Computed values

gas-phase dissociative electron attachment e⁻ + SiMeCl → SiMe⁻ + Cl by CCSD(T)//ωB97X-D3(BJ) (remark: not checked against measurements) => thermochemical threshold Eth(0 K) 3.66 eV
Ru(0001) surface with a 1/4 ML p(2×2) oxygen adlayer in hcp hollow sites, Hf atom (bonded to 4 Cl, and to O of the surface) of intact adsorbed HfCl4, adsorbate coverage of 0.99 per nm² by r²SCAN ΔSCF on r²SCAN+rVV10 geometries (remark: not checked against measurements; less sure for a transition metal in a compound) => ΔEB(Hf 4f7/2) relative to Hf bound to 4 Cl in HfCl4(g), with the adsorbate-free work function φ added to the Fermi-referenced EB -2.81 eV, initial-state contribution to ΔCEBE(Hf 4f7/2) w.r.t. Hf bonded to 4 Cl in an isolated HfCl4 molecule, with the work function φ of the adsorbate-free slab added -0.04 eV, Hf 4f7/2 binding-energy shift due to final-state effects, relative to hafnium bonded to 4 chlorine atoms in gaseous HfCl4, after adding the work function of the surface without adsorbates -2.77 eV
germanium and titanium co-doped Hf0.5Zr0.5O2, monoclinic P21/c polymorph, 6.25% and 6.25% of cation sites respectively, 0 GPa, Hf14Zr14Ge2Ti2O64 quasirandom supercell, single configuration by LDA (remark: not checked against measurements) => minimum pseudocubic lattice parameter 5.032 Å, second-longest pseudocubic lattice parameter 5.098 Å, maximum pseudocubic lattice parameter 5.231 Å
gas-phase dissociation MoO2Cl2(NHMe2)⁻ → MoO2Cl2⁻ + HNMe2 by ωB97M-V//ωB97X-D3(BJ) (remark: not checked against measurements) => dissociation energy (T = 0 K) 0.48 eV